DFT results

ZnO, Tc on the Zn site, charge +2, spin 1/2, about Cs symmetry, nucleus: Tc with 5 O at 1.84 to 2.15 Å, part of the defect and with the most spin / DD-PBE0 on HSE06 geometries (remark: not checked against measurements; the ground state is unsure; the sign means little, as η is near 1) / CQ(⁹⁹Tc) 70.1 MHz
2H-AlN, Tc_Al, charge -2, spin 2, about Cs symmetry, nucleus: Tc with 4 N at 2.13 to 2.28 Å, part of the defect and with the most spin / r2SCAN on HSE06 geometries (remark: not checked against measurements) / CQ(⁹⁹Tc) 33.8 MHz
monoclinic ZrO2 [P2_1/c], Tc_Zr, charge +2, spin 1/2, about C1 symmetry, nucleus: Tc with 7 O at 1.81 to 2.34 Å, part of the defect and with the most spin / DD-PBE0 on HSE06 geometries (remark: not checked against measurements) / CQ(⁹⁹Tc) 64.2 MHz